Mn2RhN in R-3m was studied in DFT-r2SCAN, where its minimum manganese–nitrogen bond distance d_min equals 2.04 Å and its minimum manganese–rhodium bond distance d_min equals 2.65 Å.